Within r2SCAN meta-GGA, an O atom (bonded to 2 In and 2 Zn; 3.26 Å from the defect) at an O vacancy holding one H (charge +1; as H on metal; the missing O was bonded to 2 In, 1 Ga and 1 Zn; nearest metals Ga at 1.8 Å, Zn at 2.3 Å, In at 2.6 Å, In at 2.9 Å and In at 3.1 Å) in amorphous 3:1:1 indium-gallium-zinc oxide (remark: not checked against measurements; a learned potential made the glass; without the cell's charged background, about 0.2 eV higher per unit of positive charge; with the core hole its sign may differ) is found to have an initial-state O 1s binding-energy shift (relative to its element's mean in the defect-free film) of 0.28 eV and an initial-state O 1s binding-energy shift (relative to the same atom without the defect) of 0.22 eV.

An O atom (bonded to 2 Ga and 1 Zn; 2.87 Å from the defect) at an O vacancy holding one H (charge -1; as H on metal; the missing O was bonded to 1 Ga and 2 Zn; nearest metals Zn at 1.5 Å, Ga at 1.6 Å, Zn at 1.9 Å, Ga at 3.2 Å and Zn at 3.2 Å) in Ga-Zn-O in the amorphous phase (Ga:Zn at. ratio 1:2) was studied in r2SCAN meta-GGA (remark: not checked against measurements; a learned potential made the glass; metals trap two of the electrons, and in HSE06 such forms are almost never as stable as charge +1; without the cell's charged background, about 0.2 eV higher per unit of positive charge; with the core hole its sign may differ), where its initial-state O 1s binding-energy shift (relative to its element's mean in the defect-free film) equals -0.13 eV and its initial-state O 1s binding-energy shift (relative to the same atom without the defect) equals -0.20 eV.

An O atom (bonded to 4 In; 3.63 Å from the defect) at an O vacancy holding two H (charge +2; as one H on metal and a hydroxyl; the missing O was bonded to 4 In; nearest metals In at 1.9 Å, In at 2.4 Å, In at 2.5 Å, In at 2.9 Å and Zn at 3.5 Å) in In-Zn-O in the amorphous phase (In:Zn at. ratio 2:1) was studied in r2SCAN meta-GGA (remark: not checked against measurements; a learned potential made the glass; without the cell's charged background, about 0.2 eV higher per unit of positive charge; with the core hole its sign may differ), where its initial-state O 1s binding-energy shift (relative to its element's mean in the defect-free film) equals -0.27 eV and its initial-state O 1s binding-energy shift (relative to the same atom without the defect) equals 0.10 eV.

An O atom (bonded to 3 In; 3.19 Å from the defect) at interstitial H (charge +1; as a hydroxyl; nearest metals Ga at 2.5 Å, In at 2.6 Å, Ga at 2.6 Å, In at 2.7 Å and In at 2.8 Å) in amorphous 3:2:1 indium-gallium-zinc oxide was studied in r2SCAN meta-GGA (remark: not checked against measurements; a learned potential made the glass; without the cell's charged background, about 0.2 eV higher per unit of positive charge; with the core hole its sign may differ), where its initial-state O 1s binding-energy shift (relative to its element's mean in the defect-free film) equals -0.94 eV and its initial-state O 1s binding-energy shift (relative to the same atom without the defect) equals 0.22 eV.

An O atom (bonded to 1 In and 3 Zn; 3.23 Å from the defect) at interstitial H (charge -1; as H on metal; nearest metals Zn at 1.6 Å, In at 1.9 Å, Zn at 2.1 Å, Zn at 2.6 Å and Zn at 3.2 Å) in In-Zn-O in the amorphous phase (In:Zn at. ratio 1:2) was studied in r2SCAN meta-GGA (remark: not checked against measurements; a learned potential made the glass; usually not the lowest form at this charge; without the cell's charged background, about 0.2 eV higher per unit of positive charge; with the core hole its sign may differ), where its initial-state O 1s binding-energy shift (relative to its element's mean in the defect-free film) equals -0.04 eV and its initial-state O 1s binding-energy shift (relative to the same atom without the defect) equals -0.10 eV.

An O atom (bonded to 1 In and 3 Zn; 3.71 Å from the defect) at an O vacancy with one H 2.1 Å away (charge -1; as H on metal; the missing O was bonded to 2 In and 2 Zn; the metals nearest to the vacant site are Zn at 1.7 Å, In at 2.0 Å, Zn at 2.3 Å, In at 2.6 Å and Zn at 2.6 Å) in In-Zn-O in the amorphous phase (In:Zn at. ratio 1:3) was studied in r2SCAN meta-GGA (remark: not checked against measurements; a learned potential made the glass; it may ionize in a larger cell; metals trap two of the electrons, and in HSE06 such forms are almost never as stable as charge +1; without the cell's charged background, about 0.2 eV higher per unit of positive charge; with the core hole its sign may differ), where its initial-state O 1s binding-energy shift (relative to its element's mean in the defect-free film) equals 0.27 eV and its initial-state O 1s binding-energy shift (relative to the same atom without the defect) equals -0.03 eV.

Within r2SCAN meta-GGA, an O atom (neighbours Ga at 1.80 Å (which has 3 O), Ga at 1.95 Å (5 O), Zn at 1.95 Å (4 O); 2.7 Å from the defect) at an O vacancy (charge +2; the missing O was bonded to 1 In, 1 Ga and 1 Zn; nearest metals Ga at 2.4 Å, Zn at 2.6 Å, In at 2.6 Å, Ga at 2.8 Å and Ga at 2.9 Å) in amorphous 1:4:1 indium-gallium-zinc oxide (remark: not checked against measurements; a learned potential made the glass; without the cell's charged background, about 0.2 eV higher per unit of positive charge; with the core hole its sign may differ) is found to have an initial-state O 1s binding-energy shift (relative to its element's mean in the defect-free film) of 0.80 eV and an initial-state O 1s binding-energy shift (relative to the same atom without the defect) of 0.85 eV.

Within r2SCAN meta-GGA, an O atom (bonded to 2 Ga; 2.80 Å from the defect) at an O vacancy with one H 2.2 Å away (charge -1; as H on metal; the missing O was bonded to 1 Ga and 3 Zn; the metals nearest to the vacant site are Ga at 1.5 Å, Zn at 1.7 Å, Zn at 1.8 Å, Zn at 2.0 Å and Ga at 3.3 Å) in Ga-Zn-O in the amorphous phase (Ga:Zn at. ratio 1:1) (remark: not checked against measurements; a learned potential made the glass; metals trap two of the electrons; without the cell's charged background, about 0.2 eV higher per unit of positive charge; with the core hole its sign may differ) is found to have an initial-state O 1s binding-energy shift (relative to its element's mean in the defect-free film) of -0.77 eV and an initial-state O 1s binding-energy shift (relative to the same atom without the defect) of -0.21 eV.

Within r2SCAN meta-GGA, an O atom (bonded to 3 In; 2.44 Å from the defect) at an O vacancy (charge +2; the missing O was bonded to 2 In and 1 Ga; nearest metals Ga at 1.9 Å, In at 2.5 Å, In at 2.8 Å, In at 3.2 Å and In at 3.6 Å) in In-Ga-O in the amorphous phase (In:Ga at. ratio 2:1) (remark: not checked against measurements; a learned potential made the glass; includes a lasting rearrangement of the glass; without the cell's charged background, about 0.2 eV higher per unit of positive charge; with the core hole its sign may differ) is found to have an initial-state O 1s binding-energy shift (relative to its element's mean in the defect-free film) of -0.11 eV and an initial-state O 1s binding-energy shift (relative to the same atom without the defect) of 0.28 eV.

An O atom (bonded to 3 In and 1 Zn; 3.59 Å from the defect) at an O vacancy (charge +2; the missing O was bonded to 2 In and 2 Zn; nearest metals In at 2.4 Å, In at 2.7 Å, Zn at 2.7 Å, Zn at 2.7 Å and Zn at 2.7 Å) in In-Zn-O in the amorphous phase (In:Zn at. ratio 1:1) was studied in r2SCAN meta-GGA (remark: not checked against measurements; a learned potential made the glass; without the cell's charged background, about 0.2 eV higher per unit of positive charge; with the core hole its sign may differ), where its initial-state O 1s binding-energy shift (relative to its element's mean in the defect-free film) equals 0.49 eV and its initial-state O 1s binding-energy shift (relative to the same atom without the defect) equals 0.24 eV.

Within r2SCAN meta-GGA, an O atom (bonded to 3 In and 1 Ga; 3.83 Å from the defect) at two interstitial H from a split H2 (charge 0; as one H on metal and a hydroxyl; the metals nearest to either H are In at 1.8 Å, Ga at 2.3 Å, In at 2.7 Å, In at 2.7 Å and In at 2.8 Å) in amorphous In-Ga oxide (In:Ga = 1:1) (remark: not checked against measurements; a learned potential made the glass; with the core hole its sign may differ) is found to have an initial-state O 1s binding-energy shift (relative to its element's mean in the defect-free film) of 0.84 eV and an initial-state O 1s binding-energy shift (relative to the same atom without the defect) of 0.21 eV.

Within r2SCAN meta-GGA, an O atom (neighbours Ga at 1.84 Å (which has 4 O), Ga at 1.90 Å (4 O), In at 2.11 Å (5 O); 2.45 Å from the defect) at an O vacancy (charge +2; the missing O was bonded to 2 In and 2 Ga; nearest metals Ga at 2.3 Å, In at 2.4 Å, Ga at 2.4 Å, In at 2.4 Å and Ga at 3.3 Å) in In-Ga-O in the amorphous phase (In:Ga at. ratio 1:2) (remark: not checked against measurements; a learned potential made the glass; without the cell's charged background, about 0.2 eV higher per unit of positive charge; with the core hole its sign may differ) is found to have an initial-state O 1s binding-energy shift (relative to its element's mean in the defect-free film) of 0.39 eV and an initial-state O 1s binding-energy shift (relative to the same atom without the defect) of 0.85 eV.